Crystal & System & Method & Remark & Result \\
\hline
V_O–2H complex near the interface of a-Al$_{2}$O$_{3}$ on a-SiO$_{2}$ & a-Al$_{2}$O$_{3}$ side of interface 1, d = 5.2 Å & TASK & one site in one model; a metastable level in HSE06; the passivant doesn't stay bonded at the defect; includes a wider rearrangement of the stack; an unsure charge correction; the same calculation in HSE06 missed its lab check & defect level (+4/+3) above E$_{V}$ of a-Al$_{2}$O$_{3}$ 3.48 eV \\
carbon vacancy close to the interface between an Al$_{2}$O$_{3}$ overlayer and 4H-SiC(0001) & SiC side of interface 1 between Si-face 4H-SiC(0001) and Al$_{2}$O$_{3}$, depth 4.0 Å, site with bonds to 4 Si & HSE06 hybrid DFT & one site in one model; this method missed its lab check & defect level (+1/0) above E$_{V}$ of a-Al$_{2}$O$_{3}$ 3.11 eV; trap level (+1/0) below E$_{C}$ of a-Al$_{2}$O$_{3}$ 2.33 eV; position of the 0/-1 charge transition level relative to the valence-band maximum of 4H-SiC 2.79 eV; 0/-1 charge-transition level with respect to the 4H-SiC CBM, positive below it 0.35 eV; defect level (0/-1) above E$_{V}$ of a-Al$_{2}$O$_{3}$ 4.32 eV; trap level (0/-1) below E$_{C}$ of a-Al$_{2}$O$_{3}$ 1.12 eV \\
interface-adjacent O vacancy for o-Hf$_{0.5}$Zr$_{0.5}$O$_{2}$(100) on a-Al$_{2}$O$_{3}$ & 2.1 Å into orthorhombic Hf$_{0.5}$Zr$_{0.5}$O$_{2}$ from interface 1, site bonded to 2 Hf + 1 Zr & HSE06 hybrid DFT & one site in one model; this method missed its lab check & defect level (+1/0) above E$_{V}$ of a-Al$_{2}$O$_{3}$ 4.15 eV; trap level (+1/0) below E$_{C}$ of a-Al$_{2}$O$_{3}$ 1.29 eV; CTL (0/-2) relative to the o-Hf$_{0.5}$Zr$_{0.5}$O$_{2}$ VBM 5.33 eV; adiabatic (0/-2) trap level below the orthorhombic Hf$_{0.5}$Zr$_{0.5}$O$_{2}$ conduction band 0.24 eV; defect level (0/-2) above E$_{V}$ of a-Al$_{2}$O$_{3}$ 5.04 eV; trap level (0/-2) below E$_{C}$ of a-Al$_{2}$O$_{3}$ 0.40 eV \\